a-InGaZnO₄ model prepared by cooling at 3 K/ps, In atom (with a share of the trapped electrons; neighbours O at 2.11, 2.21, 2.23 and 2.35 Å; nearest metal Zn at 2.58 Å; 2.5 Å from the defect) at interstitial H (charge -1; as a hydroxyl; nearest metals In at 2.5 Å, In at 2.5 Å, In at 2.7 Å, Zn at 2.8 Å and Zn at 2.8 Å) by r²SCAN (remark: such values missed their lab check, which had only other elements; a learned potential made the glass; it may ionize in a larger cell; metals trap two of the electrons, and in HSE06 such forms are almost never as stable as charge +1; includes a lasting rearrangement of the glass) -> quadrupole coupling C_Q of ¹¹⁵In -320 MHz, field-gradient asymmetry η 0.60